Within HSE06+D3, YHBrI (R3m) is found to have a theoretical E_g^dir of 4.366 eV.
a (100)-oriented Fe3Co2Pt4 surface (C2/m) (7.9 Å film) was studied in PBEsol, where its DOS near E_F (about ±0.2 eV) equals 1.022 states/eV per atom, its degree of spin polarisation around E_F equals -52.50 % and its largest atomic spin magnetic moment equals 3.050 Bohr magnetons.
Ni3PdAu2Zn2 (Fmmm) was studied in PBEsol, where its cell volume per atom equals 13.2 Å³ per atom.
a (111)-oriented Ca6Sn2O surface (Fm-3m) (16.9 Å film) was studied in SevenNet-l3i5+D3(BJ) (machine-learned potential), where its specific surface energy equals 0.63 J m-2.